Calculated properties

Task: estimate the TPSS result for Sr$_3$Mo$_2$Se$_7$ [#139] (remark: doubtful: it includes the strain energy of another functional's geometry).
Answer: energy of formation -1.01 eV/atom